Simulation summary

With HSE06+D3(BJ)//r2SCAN+rVV10, we obtain for W_2/Si(100)-(2×1) with each dimer capped by one NH2 and one H, all NH2 groups lying along one side of the row (putative global minimum, including any reaction with the surface) (remark: the same calculation in r2SCAN+rVV10 missed its lab check; may include a change of the surface itself; an atom lies within the surface; it reacts with the surface, and a lower structure may well be missing; the program warned about an electronic state) a binding energy per atom against free atoms (positive if bound) of 5.29 eV.